Computed values

## BaLu₂O₄ (Pnma, No. 62)
GW (G0W0@r²SCAN) results
calculated band gap: 5.42 eV

## PbCeBr6 (R-3)
hybrid DFT (HSE06) results
calculated Eg^dir: 2.10 eV
calculated Eg (with SOC): 1.79 eV
calculated smallest direct gap including spin–orbit coupling (SOC): 1.92 eV

## MgZr₂Pd₉ (P4/mmm, No. 123)
DFT (r2SCAN) results
interband part of Im ε(ω) at a photon energy of 3 eV: 16
interband part of Im ε(ω) at a photon energy of 5 eV: 7.9

## SrAuScS₃ (Pnma, No. 62)
DFT (r2SCAN) results
formation energy from the elements: -1.68 eV per atom

## Sc₄Bi₃As (Cmmm, No. 65)
r²SCAN+rVV10 results
11 component of the elastic stiffness tensor in Voigt notation: 125 GPa
12 component of the elastic stiffness tensor in Voigt notation: 26.9 GPa
13 component of the elastic stiffness tensor in Voigt notation: 64.7 GPa
22 component of the elastic stiffness tensor in Voigt notation: 161 GPa
23 component of the elastic stiffness tensor in Voigt notation: 27.4 GPa
33 component of the elastic stiffness tensor in Voigt notation: 122 GPa

## Ti3Ir4Al8 (Fm-3m)
DFT (r2SCAN) results
remark: metallic, and in good metals electrons carry most of the heat
B/G: 1.72
longitudinal acoustic velocity: 6.10 km/s
transverse speed of sound: 3.49 km/s
average sound velocity: 3.88 km/s
Debye temperature (ΘD): 470 K
minimum lattice contribution to the thermal conductivity: 1.2 W/m-K

## Cs₂NaRhCl₆ (Fm3̄m, No. 225)
r²SCAN+rVV10 results
E_hull: 0.0 meV/atom
cohesive energy per atom: 3.44 eV per atom
mass per unit volume: 3.79 g/cc

## Li8NbO6 (P-1)
DFT (r2SCAN) results
hole effective mass at 45° from the normal to the ab plane: 8.8 m_0
effective mass of holes at 26° to the ac-plane normal: 16 m_0

## Sr3TeO6 (R-3)
DFT (r2SCAN) results
calculated Eg^dir: 3.60 eV
calculated Eg (with SOC): 3.46 eV

## Ba₈PdAu₂ (C2/m, No. 12)
DFT (r2SCAN) results
bulk resistivity times mean free path along the axis where the product is largest: 56.0 ×10⁻¹⁶ Ω m²

## Y10NiCd3 (P63/mmc)
DFT (r2SCAN) results
Y 4d PDOS per atom integrated over occupied states: 2.2
normalized first moment of the occupied Y 4d projected density of states about EF: -1.17 eV
Ni 3d PDOS per atom integrated over occupied states: 8.8
normalized first moment of the occupied Ni 3d projected density of states about EF: -2.33 eV
Cd 4d PDOS per atom integrated over occupied states: 9.9
normalized first moment of the occupied Cd 4d projected density of states about EF: -8.78 eV

## Rb₂HgSnTe₄ (I4̄2m, No. 121)
r²SCAN+rVV10 results
mean Rb Bader volume: 27.3 Å3
mean Hg Bader volume: 27.9 Å3
mean Sn Bader volume: 24.4 Å3
mean Te Bader volume: 44.9 Å3

## AuIn₂Se₄ (I4̄, No. 82)
r²SCAN+rVV10 results
g(EF): 0.77 per eV per atom

## half-Heusler ErNiSb (F4̄3m, No. 216)
DFT (r2SCAN) results
formation energy from the elements: -1.02 eV per atom

## PtTiSe4 (P2/m)
r²SCAN+rVV10 shifted to the HSE06 gap results
calculated offset of the absorption onset above the band gap: 0.31 eV
threshold energy for direct absorption of 10 per micrometer: 0.92 eV
optical absorption coefficient for vertical transitions at a wavelength of 589 nm: 22 per μm
limiting efficiency of a 0.5-micrometre-thick solar cell based on the direct absorption spectrum: 10.7 %

## AgMnF₆ (I4/mmm, No. 139)
r²SCAN+U results
CBM effective mass: 0.75 m_0